Calculated properties

With r2SCAN+rVV10, we obtain for CH4 adsorbed on the α-cristobalite SiO2 (101) surface with 2.4 OSiMe3 nm⁻² and 2.4 OH nm⁻² (coverage 0.61 per nm², intact) (remark: one of several forms of this termination) a shortest adsorbate-surface H···H contact (non-bonded) of 2.35 angstrom and a largest change in C-H bond length on adsorption of 0.002 angstrom.
With r2SCAN+rVV10, we obtain for tBuNH2 adsorbed on TiN(111), with a full layer of NH in the places of the next N (coverage 1.08 per nm², intact) (remark: an idealized termination) a shortest adsorbate-surface H···H contact (non-bonded) of 1.97 angstrom.
Calculations on HfCp(NMe2)3 adsorbed on diamond(100)-(2×1), with one H on each dimer atom (coverage 0.99 per nm², intact) with r2SCAN+rVV10 yield a shortest adsorbate-surface H···H contact (non-bonded) of 2.04 angstrom, a largest change in Hf-C bond length on adsorption of -0.050 angstrom and a largest change in Hf-N bond length on adsorption of 0.024 angstrom.
Calculations on SiHMe3 adsorbed on amorphous Al2O3 with 7.2 OH per nm² (coverage 0.90 per nm², intact) with r2SCAN+rVV10 (remark: one small patch, and a learned potential made the glass; the surface is metastable, as it has a lower form) yield a shortest adsorbate-surface H···H contact (non-bonded) of 1.95 angstrom and a largest change in Si-C bond length on adsorption of 0.014 angstrom.
With r2SCAN+rVV10, we obtain for acetylacetone (enol) adsorbed on Si(111), with one CH3 on each top Si atom (coverage 0.87 per nm², intact) a shortest adsorbate-surface H···H contact (non-bonded) of 2.42 angstrom.
With r2SCAN+rVV10, we obtain for C2H2 adsorbed on Si0.5Ge0.5(100)-(2×1), with one H on each dimer atom (coverage 0.82 per nm², intact) (remark: one random arrangement of the alloy; at best metastable, as a reacted form is lower in r2SCAN+rVV10) a shortest adsorbate-surface H···H contact (non-bonded) of 2.44 angstrom, a largest C-C bond length change upon adsorption of 0.001 angstrom and a largest change in C-H bond length on adsorption of 0.000 angstrom.